{"compound": "bare W(110)", "system": "surface W atom (bonded to 10 W, and to O of the adsorbate; 0.1 Å above the adsorbate-free surface's top heavy atom; one of 3 alike) beside intact adsorbed CF3COOH, coverage 0.88 per nm²", "method": "r2SCAN+rVV10", "shortest W-W bond distance [angstrom]": 2.69, "max. W-W bond distance [angstrom]": 3.20, "W–O bond length to the adsorbate [angstrom]": 2.23}